Computed values

BLYP gives ordered PbS0.25Se0.25Te0.5 (space group R3m, #160) a hole effective mass mh* harmonically averaged over directions of 0.192 m0.

DFT-PBEsol predicts that Ba2SrAs2 (space group P-3m1, #164) (remark: doubtful: the gap is so narrow that the bands may be inverted) has a hole effective mass mh* harmonically averaged over directions of 0.263 m0.

r2SCAN+rVV10 predicts that TiHfPtSe6 (space group P312, #149) has a hole effective mass mh* harmonically averaged over directions of 0.345 m0.

DFT-r2SCAN predicts that Ba3SiSe4O (space group R3m) (remark: doubtful: two programs disagree under PBEsol) has a hole effective mass mh* harmonically averaged over directions of 1.654 m0.

DFT-PBEsol gives Cu2SiSeTe2 (space group Cmc21, #36) (remark: doubtful: the gap is so narrow that the bands may be inverted) a hole effective mass mh* harmonically averaged over directions of 0.469 m0.

TM gives Ra4As3PH4 (space group R3m, #160) a hole effective mass mh* harmonically averaged over directions of 0.302 m0 and a ΔE_mix vs. R3m RaAsH and R3m RaPH of 1.903 meV per atom.

DFT-r2SCAN predicts that Rb4HI3 (space group Cmmm, #65) (remark: doubtful) has a hole effective mass mh* harmonically averaged over directions of 7.004 m0.

DFT-r2SCAN gives Ba6Se3TeS2 (space group C2/m) (remark: doubtful) a hole effective mass mh* harmonically averaged over directions of 0.571 m0.

DFT-PBEsol gives Al3PAsSb (space group Imm2, #44) a hole effective mass mh* harmonically averaged over directions of 0.239 m0, a G_VRH of 36.79 GPa, an aggregate Young's modulus Y (VRH) of 93.75 GPa, a Poisson's ratio from the Hill-averaged bulk and shear moduli of 0.274 and a theoretical Vickers hardness (Hv, empirical model) of 5.555 GPa.

DFT-r2SCAN predicts that K2TaSBr5 (space group I4mm) (remark: doubtful) has a hole effective mass mh* harmonically averaged over directions of 1.216 m0.

DFT-PBEsol gives ordered Sn0.5Si0.5HfO4 (space group C2/m, #12) a hole effective mass mh* harmonically averaged over directions of 1.869 m0, a G_VRH of 114.4 GPa, an aggregate Young's modulus Y (VRH) of 292.9 GPa, a vt (polycrystal) of 3.814 km s⁻¹ and a θD^el of 566.9 K.

AM05 predicts that CsRbHfCl6 (space group F-43m, #216) (remark: doubtful) has a hole effective mass mh* harmonically averaged over directions of 1.858 m0.

r2SCAN+SOC predicts that Mg3Hg3Se2S4 (space group Cm, #8) has a hole effective mass mh* harmonically averaged over directions of 0.439 m0.

DFT-r2SCAN gives ordered Mg0.5Cd0.5O (space group R3m, #160) (remark: doubtful) a hole effective mass mh* harmonically averaged over directions of 0.803 m0.

GFN1-xTB (tight binding) predicts that B5P3AsSb (space group R3m, #160) has a hole effective mass mh* harmonically averaged over directions of 0.256 m0, a G_VRH of 118.4 GPa, an aggregate Young's modulus Y (VRH) of 282.8 GPa, an elastic stiffness constant C11 of 329.9 GPa and an elastic stiffness constant C12 of 73.13 GPa.

DFT-r2SCAN gives BeZnTe2 (space group Pmn21, #31) a hole effective mass mh* harmonically averaged over directions of 0.315 m0.

DFT-r2SCAN gives ordered Pb2Cd0.5Hg0.5S2Se (space group P1, #1) (remark: doubtful) a hole effective mass mh* harmonically averaged over directions of 0.436 m0.

DFT-HSE06 gives BeCd2Hg2Te5 (space group P1, #1) a hole effective mass mh* harmonically averaged over directions of 0.194 m0 and a ΔE_mix vs. I-4 BeCd4Te5 and I-4 BeHg4Te5 of 1.573 meV per atom.

PBEsol+U predicts that ordered Mg0.4Zn0.6S0.2Te0.8 (space group R3m, #160) has a hole effective mass mh* harmonically averaged over directions of 0.314 m0.

r2SCAN+D4 gives AlGa2PO7 (space group Cm, #8) (remark: doubtful) a hole effective mass mh* harmonically averaged over directions of 2.539 m0.

DFT-r2SCAN gives ordered Mg0.25Zn0.5Cd0.25S0.5Se0.5 (space group Pm, #6) a hole effective mass mh* harmonically averaged over directions of 0.415 m0, an ω_max(Γ) of the simulation cell of 345.8 cm-1 and a ΔE_mix vs. Pm MgCd3S2Se2 and Pm MgZn3S2Se2 of -1.104 meV per atom.

rVV10 predicts that ordered Si0.25Ge0.75S2 (space group I-42m, #121) has a hole effective mass mh* harmonically averaged over directions of 1.180 m0, a G_VRH of 17.95 GPa, an aggregate Young's modulus Y (VRH) of 46.01 GPa, an ω_max(Γ) of the simulation cell of 545.1 cm-1, a ΔE_mix vs. P42/nmc GeS2 and P42/nmc SiS2 of -0.137 meV per atom and a Poisson's ratio from the Hill-averaged bulk and shear moduli of 0.282.

GLLB-SC predicts that rock-salt LiCl (space group Fm-3m, #225) has a hole effective mass mh* harmonically averaged over directions of 1.270 m0.

DFT-HSE06 gives Ag2ZnSiTe4 (space group I-42m, #121) a hole effective mass mh* harmonically averaged over directions of 0.237 m0.

SCAN+rVV10 gives NaCdP (space group F-43m, #216) a hole effective mass mh* harmonically averaged over directions of 0.133 m0.

DFT-PBEsol predicts that ordered InAl0.5Ga0.5Te3 (space group P1, #1) has a hole effective mass mh* harmonically averaged over directions of 0.207 m0.

DFT-PBEsol gives CsCdP (space group P4/nmm, #129) a hole effective mass mh* harmonically averaged over directions of 0.475 m0, a G_VRH of 16.28 GPa, an aggregate Young's modulus Y (VRH) of 39.27 GPa, an elastic stiffness constant C11 of 62.96 GPa and an elastic stiffness constant C12 of 11.31 GPa.

DFT (LDA) predicts that Sr2Pb4Te5S (space group C2/m) has a hole effective mass mh* harmonically averaged over directions of 0.174 m0.

LDA (VWN) gives Cs2Sr2PBi (space group P4mm, #99) a hole effective mass mh* harmonically averaged over directions of 0.744 m0.

DFT-r2SCAN predicts that InB3N4 (space group P-43m) has a hole effective mass mh* harmonically averaged over directions of 0.908 m0.

DFT-PBEsol predicts that GdLiO2 (space group R-3m, #166) has a hole effective mass mh* harmonically averaged over directions of 1.250 m0, a G_VRH of 20.52 GPa, an aggregate Young's modulus Y (VRH) of 57.57 GPa, an elastic stiffness constant C11 of 181.7 GPa, an elastic stiffness constant C12 of 59.04 GPa and an elastic stiffness constant C13 of 50.18 GPa.

MS1 predicts that ordered Na0.25K0.75Br (space group Cmmm, #65) has a hole effective mass mh* harmonically averaged over directions of 1.478 m0.